DFT results

trigonal C5Si4Sn (#156), -3.6% biaxial strain in (0001), no Poisson relaxation; GFN1-xTB (tight binding); E(ε) − E(0) 54.15 meV atom⁻¹; mean in-plane stress (negative in compression) -22.37 GPa
orthorhombic barium strontium titanium oxide Ba2SrTi3O9 (#25), uniaxial [100] strain of -0.5%; rigid-ion Morse (force field) (remark: doubtful); E(ε) − E(0) 0.145 meV atom⁻¹; uniaxial stress σ (positive in tension) -0.723 GPa
monoclinic nickel tin antimonide Ni3Sn2Sb2 (#12), uniaxial [001] strain of -1.5%; MACE-MPA-0 (machine-learned potential); E(ε) − E(0) 1.197 meV atom⁻¹; uniaxial stress σ (positive in tension) -1.386 GPa
monoclinic Ru-Rh compound RuRh (#5), (010) biaxial strain, ε = -1%; PET-OMAD-S (machine-learned potential); E(ε) − E(0) 5.423 meV atom⁻¹; mean in-plane stress (negative in compression) -6.625 GPa
orthorhombic BaO2STi (#25), (010) biaxial strain, ε = -2.4%; PBE; E(ε) − E(0) 12.01 meV atom⁻¹; mean in-plane stress (negative in compression) -4.579 GPa
TaCrP8 (C2), -1% biaxial strain in the (001) plane; PET-OMat-S (machine-learned potential); E(ε) − E(0) 3.467 meV atom⁻¹; mean in-plane stress (negative in compression) -3.448 GPa
orthorhombic GeSi (#40), strained +3% in shear between [001] and [010]; Tersoff (force field); E(ε) − E(0) 4.103 meV atom⁻¹; shear stress 2.058 GPa
tetragonal barium tin lead oxide Ba2SnPbO6 (#123), (100) biaxial strain, ε = -1%; PET-MAD-S 1.6 (machine-learned potential); E(ε) − E(0) 2.859 meV atom⁻¹; mean in-plane stress (negative in compression) -3.116 GPa